DFT results

Crystal, System, Functional, Remark, Result
P42/nmc Nb4O5(101) on P-6m2 InSe(0001), -, r²SCAN+rVV10, this method failed a lab check: work of separation, work of separation per unit area 0.99 J/m2
"LaInO3/PbHfO3 heterojunction, strained to LaInO3 (001)", -, a dielectric-dependent hybrid with spin–orbit coupling, -, valence band offset ΔE_v (positive if lower in PbHfO3) -0.651 eV; calculated band gap E_g of LaInO3 4.780 eV; calculated band gap E_g of PbHfO3 3.333 eV
orthorhombic Ca2Ge(001) on orthorhombic Ag2BaSnSe4(001), -, r²SCAN+rVV10, -, work of separation per unit area 1.25 J/m2; shortest nearest-neighbor distance across the interface 2.50 Å; interfacial dipole energy -1.91 eV
"C49-TiSi2(021)/Si(110):Se_Si, interface site", 1.19×10¹⁴ cm⁻², DFT-HSE06, another sort of site lies lower; the contact is strongly strained; an idealized interface; the same calculation in r2SCAN failed its lab check, E(impurity at interface) − E(impurity in bulk Si) -2.33 eV; segregation energy E_seg referenced to C49-TiSi2 bulk (negative = favors interface) -1.52 eV; energy change on moving the impurity from the interior of Si to the interior of C49-TiSi2 -0.81 eV
AlGaSb2(001) contacted by Ti3Ir, -, DFT-r2SCAN, -, interfacial energy γ 0.60 J/m2
GaP(110) contacted by ErAu, -, r²SCAN with HSE06 band edges, this method failed its lab check; 4f levels left out, n-type Schottky barrier height 1.02 eV; p-type Schottky barrier height 1.21 eV
orthorhombic TiSi(110) on tetragonal AgGaTe2(110), -, r²SCAN+rVV10, this method failed a lab check: work of separation, work of separation per unit area 1.14 J/m2
orthorhombic SiS2(010) on tetragonal Cu2HgSiTe4(001), -, r²SCAN+rVV10, -, work of separation per unit area 0.20 J/m2; shortest nearest-neighbor distance across the interface 2.39 Å; interfacial dipole energy -0.45 eV
Ge(100) contacted by ScPd2Ga, -, DFT-r2SCAN, -, interfacial energy γ 0.61 J/m2
cubic GeTe(100)/tetragonal RbAgO(110), -, r²SCAN+rVV10 with HSE06 band edges, -, valence band offset ΔE_v (positive if lower in RbAgO) 1.11 eV; conduction band offset ΔE_c (positive if lower in RbAgO) -1.49 eV
cubic CdTe(110) on rhombohedral KLaTe2(10-14), -, r²SCAN+rVV10, -, work of separation per unit area 0.44 J/m2; shortest nearest-neighbor distance across the interface 2.92 Å; interfacial dipole energy 0.94 eV
trigonal HfSe2(0001)/rhombohedral MoS2(0001), -, r²SCAN+rVV10 with HSE06 band edges, -, valence band offset ΔE_v (positive if lower in MoS2) -0.02 eV; conduction band offset ΔE_c (positive if lower in MoS2) -0.43 eV
cubic AlAs(110)/tetragonal CuGaSe2(110), -, r²SCAN+rVV10, this method missed its lab check, conduction band offset ΔE_c (positive if lower in CuGaSe2) 0.66 eV
rhombohedral LiPb(10-11) on hexagonal YInO3(10-10), -, r²SCAN+rVV10, -, shortest nearest-neighbor distance across the interface 1.77 Å; interfacial dipole energy -0.38 eV
MoSSe on ZrSeS, -, HSE06 with r²SCAN's spin-orbit shift, -, calculated band gap E_g of ZrSeS 1.376 eV; calculated band gap E_g of MoSSe 1.938 eV
"Si(100) contacted by VSi2, with S segregation", -, DFT-r2SCAN, -, interfacial energy γ 1.51 J/m2
"Si(111) contacted by Ta5Si3, with Se segregation", -, r²SCAN with HSE06 band edges, this method failed its lab check, n-type Schottky barrier height 0.30 eV; p-type Schottky barrier height 0.82 eV
Cmcm TiSi2(001) on P42/mbc PdSe(100), -, r²SCAN+rVV10, this method failed a lab check: work of separation, work of separation per unit area 2.02 J/m2
single-layer MoSi2N4/RuAl(110), -, r²SCAN+rVV10, -, unrelaxed separation energy per unit area 0.415 J/m2; height of the monolayer above the substrate surface 3.32 Å; contact work function 4.880 eV; change in vacuum level upon adsorption of the 2D material -0.761 eV
"largely disordered Be3Sc on amorphous ZrO2, with 7 O/nm² at the interface", -, DFT-r2SCAN, a learned potential made the glass; this method failed its lab check, effective work function of the metal on the dielectric 3.564 eV
ZnTe(110) contacted by MgIr2, -, r²SCAN with HSE06 band edges, this method failed its lab check, n-type Schottky barrier height 0.88 eV; p-type Schottky barrier height 1.07 eV
Sb(0001) on Ti-ended PbTiO3(100) (tetragonal perovskite structure), -, r²SCAN+rVV10, this method failed a lab check: a work of adhesion's change between two substrates, interface separation energy 0.44 J/m2; W_ad (capped at 2γ_metal) 0.44 J/m2; equilibrium contact angle 63 degrees
F-43m CuBr(100) on Pmc21 InGaN2(100) [wurtzite (11-20)], -, r²SCAN+rVV10 with HSE06 band edges, -, valence band offset ΔE_v (positive if lower in InGaN2) 0.04 eV; conduction band offset ΔE_c (positive if lower in InGaN2) 0.63 eV
HfRh3 on 3C-SiC(110), -, DFT-r2SCAN, -, interfacial energy γ 1.55 J/m2
tetragonal CuGaTe2(103) on cubic LiBr(100), -, r²SCAN+rVV10, -, work of separation per unit area 0.19 J/m2; shortest nearest-neighbor distance across the interface 2.46 Å; interfacial dipole energy 0.76 eV
tetragonal InGaP2(112) [zincblende (110)]/TiO2(112) [I41/amd], -, r²SCAN+rVV10 with HSE06 band edges, -, valence band offset ΔE_v (positive if lower in TiO2) 2.41 eV; conduction band offset ΔE_c (positive if lower in TiO2) 0.60 eV
Ge(100) contacted by ScNi, -, DFT-r2SCAN, -, interfacial energy γ -0.68 J/m2
c-BN(110) contacted by La4Rh3, -, r²SCAN with HSE06 band edges, this method failed its lab check, n-type Schottky barrier height 2.27 eV; p-type Schottky barrier height 3.51 eV
Fm-3m YSe(100) on P63/mmc LiO(10-12), -, r²SCAN+rVV10, this method failed a lab check: work of separation, work of separation per unit area 4.91 J/m2
tetragonal HgCdTe2(100) [zincblende (110)] on orthorhombic Ag2O3(110), -, r²SCAN+rVV10, -, work of separation per unit area 2.58 J/m2; shortest nearest-neighbor distance across the interface 1.86 Å; interfacial dipole energy -1.62 eV
AlSb on amorphous ZrO2, -, r²SCAN with HSE06 band edges, a learned potential made the glass; doubtful, p-type Schottky barrier height 4.204 eV
cubic Cs2TeBr6(111)/hexagonal MoTe2(0001), -, r²SCAN+rVV10 with HSE06 band edges, -, valence band offset ΔE_v (positive if lower in MoTe2) -1.17 eV; conduction band offset ΔE_c (positive if lower in MoTe2) 0.06 eV